Simulation summary

With optB88-vdW, we obtain for MoNb2Zn [P4/mmm] (uniaxially strained by -2.25% along [110]) (remark: doubtful) a mean Fermi velocity of 4.129 10⁵ m/s.

With WC, we obtain for LuLaC2 [R-3m] (remark: doubtful) a mean Fermi velocity of 2.851 10⁵ m/s.

Calculations on BaY [P63/mmc] with r²SCAN+SOC (remark: doubtful) yield a mean Fermi velocity of 2.310 10⁵ m/s.

Calculations on ScTiNbAu [P4mm] with PBEsol (remark: doubtful) yield a mean Fermi velocity of 3.040 10⁵ m/s.

Calculations on ordered AuMg0.5Zn0.5 [P4/mmm] (keeping the Au2AgZn lattice) with SOGGA (remark: doubtful) yield a mean Fermi velocity of 11.33 10⁵ m/s.

With MGGAC, we obtain for HfNbC2 [R-3m] (+1% biaxial strain in the (11-20) plane) a mean Fermi velocity of 6.680 10⁵ m/s.

With LDA, we obtain for MgScSn2 [P4/mmm] (remark: doubtful) a mean Fermi velocity of 6.032 10⁵ m/s.

Calculations on CuGa2Ru [P4/mmm] with LDA (remark: doubtful) yield a mean Fermi velocity of 5.312 10⁵ m/s.

Calculations on ReRhZr2 [P4/mmm] with r2SCAN (remark: doubtful) yield a mean Fermi velocity of 4.997 10⁵ m/s.

With HSE06, we obtain for Ag3Pt [Pm-3m] (uniaxially strained by +3% along [111]) (remark: doubtful) a mean Fermi velocity of 11.12 10⁵ m/s.

With HSE06, we obtain for Hf2ZnN [R-3m] (+1.2% biaxial strain in the (0001) plane) (remark: doubtful) a mean Fermi velocity of 6.167 10⁵ m/s.

Calculations on ZnSi [R-3m] (on the lattice of ZnAl) with BEEF-vdW (remark: doubtful) yield a mean Fermi velocity of 10.58 10⁵ m/s.

Calculations on ordered Ti0.5Zr0.5 [Pmma] with LDA (remark: doubtful) yield a mean Fermi velocity of 2.466 10⁵ m/s.

Calculations on MnPt [Pmma] with PBEsol (remark: not the ground state; doubtful) yield a mean Fermi velocity of 5.027 10⁵ m/s.

With LDA, we obtain for Cd3Cu [Pmm2] (keeping the Ag3Cu lattice) (remark: doubtful) a mean Fermi velocity of 13.24 10⁵ m/s.

Calculations on HfLi [P4/nmm] with PBEsol (remark: doubtful) yield a mean Fermi velocity of 3.572 10⁵ m/s.

Calculations on Al2In [C2/m] with HSE06 (remark: doubtful) yield a mean Fermi velocity of 14.63 10⁵ m/s.

With TPSS, we obtain for iron monosilicide [Pm-3m] (-2% (110) biaxial strain) a mean Fermi velocity of 1.613 10⁵ m/s, an energy relative to the unstrained cell of 12.81 meV/atom and a mean in-plane stress, positive in tension of -10.54 GPa.

With WC, we obtain for L12 MnNi3 (remark: doubtful) a mean Fermi velocity of 2.214 10⁵ m/s.

Calculations on SiTa [Cmcm] with optB88-vdW (remark: doubtful) yield a mean Fermi velocity of 5.409 10⁵ m/s.

Calculations on BaCaPdGa [R3m] with WC (remark: doubtful) yield a mean Fermi velocity of 3.019 10⁵ m/s.

With r2SCAN, we obtain for LaRu [Pm-3m] (remark: doubtful) a mean Fermi velocity of 6.706 10⁵ m/s.

With MS1, we obtain for Ba2CuZn [P4/mmm] (keeping the Ba2AuCu lattice) (remark: doubtful) a mean Fermi velocity of 3.662 10⁵ m/s.

Calculations on AuPbAs [P3m1] (on the lattice of AuSbAs) with LDA (remark: doubtful) yield a mean Fermi velocity of 10.14 10⁵ m/s.